{"compound": "amorphous 2:3:1 indium-gallium-zinc oxide", "system": "Ga atom (bonded to 4 O at 1.83 to 1.93 Å) (the higher in coupling of 2 such), melt-quench model no. 4, without defects", "method": "r2SCAN with semicore states", "remark": "such values missed their lab check; a learned potential made the glass", "⁷¹Ga quadrupolar coupling constant C_Q [MHz]": 18.2}
{"compound": "amorphous ternary oxide containing indium and gallium in a mole ratio of 1 to 5", "system": "Ga atom (bonded to 4 O; 3.20 Å from the defect) at an O vacancy (charge +2; the missing O was bonded to 3 Ga; nearest metals Ga at 2.1 Å, Ga at 2.5 Å, Ga at 2.8 Å, Ga at 3.1 Å and Ga at 3.2 Å)", "method": "LAK on r2SCAN geometries", "remark": "such values missed their lab check; a learned potential made the glass", "⁷¹Ga quadrupolar coupling constant C_Q [MHz]": 20.7}
{"compound": "amorphous ternary oxide containing gallium and zinc in a mole ratio of 5 to 1", "system": "Ga atom (bonded to 4 O at 1.82 to 1.92 Å), melt-quench model no. 7, without defects", "method": "r2SCAN with semicore states", "remark": "such values missed their lab check; a learned potential made the glass", "⁷¹Ga quadrupolar coupling constant C_Q [MHz]": 19.9}
{"compound": "amorphous ternary oxide containing gallium and zinc in a mole ratio of 2 to 1", "system": "Ga atom (bonded to 4 O at 1.78 to 1.87 Å), melt-quench model no. 8, without defects", "method": "r2SCAN with semicore states", "remark": "such values missed their lab check; a learned potential made the glass", "⁷¹Ga quadrupolar coupling constant C_Q [MHz]": 16.0}